DFT results

| compound | system | functional | zero-point energy [eV] |
|---|---|---|---|
| gaseous NH2Cl⁻ | doublet, in loosely held pieces, anion of: chloroamine | ωB97X-D3(BJ) | 0.568 |